First-principles data

[r²SCAN] Au4In3Sb3 (gold indium antimonide) (space group P3m1, trigonal): worst-axis ρ0λ = 22.5 ×10⁻¹⁶ Ω m²
[r²SCAN+rVV10] La4SnS3 (space group I4/mmm): worst-axis ρ0λ = 27.0 ×10⁻¹⁶ Ω m²